First-principles data

crystal & space group & case & theory & net magnetic moment μ [μB per atom] \\
\hline
BaMn2As2O & No. 123 & magnetic ordering: UUD & MS-B86bl & 0.40 \\
IrCoAl2 & No. 123 & +3% biaxial strain in (001), no Poisson relaxation & PBEsol & 0.07 \\
MnCoPd2Ni8 & No. 2 & +2.4% equibiaxial strain in (001) & HSE06 & 1.16 \\
ZrCo4Cu & No. 216 & spin-parallel state & PBEsol+SOC & 0.68 \\